{"compound": "monoclinic-phase HfO2 (-111), bare prior to replacing O with 2 Br (3.1 per square nanometre)", "system": "recoil ejection of HfBr from the surface, 27.44 eV recoil along the outward surface normal applied to HfBr as a unit, bridging ligands included, 4 Hf-O, 1 Hf-Br and 1 Br-Hf surface bonds, Hf 2.50 Å beneath the topmost atom, 1.31 nm² supercell, T = 0 K, single MD trajectory, fragment taken as the kicked atoms with any ligands carried along, less any that detached", "method": "r2SCAN molecular dynamics", "fragment magnetic moment from atomic-sphere integration, t = 101.82 fs [Bohr magnetons]": 0.00, "fragment magnetic moment from atomic-sphere integration, t = 123.02 fs [Bohr magnetons]": 0.00, "fragment magnetic moment from atomic-sphere integration, t = 148.61 fs [Bohr magnetons]": 0.02, "fragment magnetic moment from atomic-sphere integration, t = 177.53 fs [Bohr magnetons]": 0.01, "fragment magnetic moment from atomic-sphere integration, t = 210.26 fs [Bohr magnetons]": 0.00, "fragment magnetic moment from atomic-sphere integration, t = 239.96 fs [Bohr magnetons]": 0.05}